First-principles data

Formula, Case, Theory, Remark, Result
gas-phase reaction Ga(OtBu)3 → Ga(OH)(OtBu)2 + Me2C=CH2, -, PBE0-D3(BJ), not checked against measurements, "ΔH‡_298K for a single step 235.8 kJ/mol; entropy change from reactants to transition state at 298 K and 1 bar, one step 26 J/(mol K)"
gas-phase reaction HN(CH3)2 + Si(OCH3)(OSiH3)3 → Si(OH)(OSiH3)3 + N(CH3)3, second reactant: a molecular model of a methoxy group; surface modeled: silica, PW6B95-D3(BJ)//ωB97X-D3(BJ), not checked against measurements, enthalpy barrier at 298 K with respect to the free reactants on the singlet potential energy surface 249.3 kJ/mol
gas-phase silylation reaction RhH(CO)₄ + SiH₄ → Rh(SiH₃)(CO)₄ + H₂, -, PW6B95-D3(BJ)//ωB97X-D3(BJ), not checked against measurements, enthalpy barrier at 298 K with respect to the free reactants on the singlet potential energy surface 207.1 kJ/mol
gas-phase reaction Zr(iPr)(OMe)3 → ZrH(OMe)3 + propene, -, CCSD(T)//PBE0-D3(BJ), not checked against measurements, ΔH‡_298K for a single step 135.5 kJ/mol
the gas-phase reaction MoOF4 + NH3 → MoOF3(NH2) + HF, -, ωB97M-V//PBE0-D3(BJ), not checked against measurements; the barrier from the reactants' complex may be much higher, "enthalpy of activation at 298 K (one step, relative to separated reactants) 77.3 kJ/mol; single-step activation free energy from separated reactants at 298 K and 1 bar 121 kJ/mol; single-step activation free energy from separated reactants at 500 K and 1 bar 152 kJ/mol; single-step activation free energy from separated reactants at 700 K and 1 bar 182 kJ/mol"
the gas-phase reaction Al(CH3CH(CH2)CH3)2(dmap) → AlH(CH3CH(CH2)CH3)(dmap) + CH3C(CH2)CH3, dmap: 1-dimethylamino-2-propoxide, r2SCAN-D4//PBE0-D3(BJ), the same calculation in ωB97M-V missed its lab check on main-group barriers, "activation enthalpy ΔH‡ at 298 K, one step 154.6 kJ/mol"
gas-phase reaction SbH2(tBu) → SbH + isobutane, -, PBE0-D3(BJ), not checked against measurements; the products need a change of spin, "ΔH‡_298K for a single step 172.2 kJ/mol; entropy change from reactants to transition state at 298 K and 1 bar, one step 5 J/(mol K)"
gas-phase reaction Ti(iBu)(NMe2)3 → TiH(NMe2)3 + Me2C=CH2, -, PBE0-D3(BJ), not checked against measurements, "ΔH‡_298K for a single step 137.4 kJ/mol; entropy change from reactants to transition state at 298 K and 1 bar, one step -7 J/(mol K)"